Simulation summary

Formula; Symmetry; Case; Theory; Remark; Highest-frequency Γ mode without LO–TO splitting [1/cm]
C16H12N2O8PtS4; #2; at 8 GPa; r2SCAN+D3(BJ); without LO-TO splitting; 3294
RhTi3; #63; -; PBEsol; without LO-TO splitting; 309
FrRb2SbTe4; I-42m; -; PET-MAD-S 1.6 (machine-learned potential); without LO-TO splitting; 177
LaCuAuGe2; I-4m2; -; PBEsol; without LO-TO splitting; 246
Au2GeSe3; #8; -; PBEsol; without LO-TO splitting; 240
Co5Ni3Pd2; #38; -; EAM (force field); without LO-TO splitting; 289
NiRhTa4; #97; -; MACE-MPA-0 (machine-learned potential); without LO-TO splitting; 244
CB4Cl6O; R3m; at 0.5 GPa; rVV10; without LO-TO splitting; 2110
Al7As7BiIn; #8; -; PET-OMat-S (machine-learned potential); without LO-TO splitting; 365
C18H10Cl2O2S2; #2; [100] axis strained by -3.6%, remaining dimensions unchanged; r2SCAN+D3(BJ); without LO-TO splitting; 3217
Ag2HgSSiTe3; #8; -; PBEsol; without LO-TO splitting; 499
CdZn2HgS4; I-4; -; Stillinger-Weber (force field); without LO-TO splitting; 454